Calculated properties

- tetragonal Ta3NbV2C6 (P4mm): PET-OMat-S (machine-learned potential) elastic constant C44 143.0 GPa, Poisson's ratio (Hill average) 0.254, longitudinal speed of sound in a polycrystal 7.134 km/s, transverse speed of sound in a polycrystal 4.098 km/s, elastic Debye temperature 615.8 K
- tetragonal MnPdCuGe2 (I-4m2): HSE03 calculated band gap 0.00 eV